We ran DD-RSH-CAM on Cr on the Zn site in ordered Mg0.5Zn0.5Se [P-4m2] (ordered alloy) and found that its distance from the Cr atom to its nearest neighbour, Se (charge +1) is 2.44 Å, its displacement of the Cr atom from the lattice site (charge +1) is 0.14 Å, its distance from the Cr atom to its nearest neighbour, Se (charge 0) is 2.54 Å, its displacement of the Cr atom from the lattice site (charge 0) is 0.02 Å, its distance from the Cr atom to its nearest neighbour, Se (charge -1) is 2.60 Å and its displacement of the Cr atom from the lattice site (charge -1) is 0.02 Å.